MACE-MPA-0 (machine-learned potential) gives Sc8ZrN6 (R-3) (at 1.5 GPa) a cell volume per atom of 14.1 Å^3/atom.

PET-OMat-S (machine-learned potential) gives Co2Fe2PtNi3 (I4mm) a cell volume per atom of 11.7 Å^3/atom.

SCAN+rVV10 predicts that PdSr2H4 (I4/mmm) has a cell volume per atom of 14.7 Å^3/atom.

r²SCAN+D3(BJ) predicts that VMoS2Se2 (P-6m2) has a cell volume per atom of 18.9 Å^3/atom.

SevenNet-l3i5 (machine-learned potential) gives In5GaAs3Sb3 (Pmm2) a cell volume per atom of 31.8 Å^3/atom.

DFT-r2SCAN gives Ir3Cr (P6_3/mmc) (uniaxially strained by +2.25% along [0001]) (remark: doubtful) a cell volume per atom of 13.9 Å^3/atom.

DFT-HSE06 gives Al3GaMg2O8 (R3m) a cell volume per atom of 9.5 Å^3/atom.

r²SCAN+D3(BJ) predicts that Bi2In (P6/mmm) has a cell volume per atom of 30.6 Å^3/atom.

DFT-PBEsol predicts that GaS (P63/mmc) (started as NiAs type) has a cell volume per atom of 17.6 Å^3/atom.

DFT-r2SCAN gives HfAg2Se3 (C2/m) (under 2 GPa) a cell volume per atom of 22.7 Å^3/atom.

DFT-HSE06 gives Ca2Si3O8 (C2/m) (-0.5% biaxial strain in the (001) plane) a cell volume per atom of 10.3 Å^3/atom.

MACE-MPA-0 (machine-learned potential) gives MoTi4CN2 (P-6m2) a cell volume per atom of 11.6 Å^3/atom.

PET-OMat-S (machine-learned potential) predicts that Pb7SSe5Te (R3m) (uniaxially strained by -1.5% along [0001]) has a cell volume per atom of 30.2 Å^3/atom.

DFT-r2SCAN predicts that Ir2Nb3Hf3 (Pmm2) has a cell volume per atom of 18.0 Å^3/atom.

PET-OMAD-S (machine-learned potential) gives Ga4Pd2Sc (R-3m) (uniaxially strained by -2% along [11-20]) a cell volume per atom of 16.3 Å^3/atom.

r²SCAN+rVV10 gives IrV11 (Immm) a cell volume per atom of 13.1 Å^3/atom.